Simulation summary

Compound & Space group & Case & Functional & Remark & γ$_{surf}$ [J/m²] \\
\hline
Ba$_4$Sr$_5$B$_6$N$_{12}$ (110) surface & P$\bar{4}$3m, no. 215 & - & r²SCAN & - & 1.9 \\
ZrAl2Si & Pmma & (111) surface & r²SCAN & - & 1.3 \\
TiGeF$_6$ (001) surface & P$\bar{1}$, no. 2 & - & r²SCAN & - & 0.1 \\
K$_2$Ba$_3$F$_8$ (0001) surface & P$\bar{3}$m1, no. 164 & - & r2SCAN+rVV10 & - & 0.2 \\
ScTiW$_2$ (311) surface & Fm$\bar{3}$m, no. 225 & - & r²SCAN & perhaps lowered by a distortion & 1.4 \\
ruthenium monocarbide (331) surface & F$\bar{4}$3m, no. 216 & - & r²SCAN & may be polar & 2.4 \\
BaLaPd$_4$GeSi$_3$ (10$\bar{3}$) surface & P2$_1$/m, no. 11 & - & GGA-PBEsol & - & 1.1 \\
CdSnO3 & Pnma & (010) surface & r²SCAN & - & 1.4 \\
Y2RhAs2 & P63/mmc & (10-12) surface & r²SCAN & - & 1.1 \\
Au4In3Sb3 & P3m1 & (01-11) surface & r²SCAN & - & 0.6 \\
Nb4BS4 & I4/mcm & (110) surface & r²SCAN & - & 0.0 \\
SnTe$_5$ (111) surface & P2/m, no. 10 & - & r2SCAN+rVV10 & - & 0.4 \\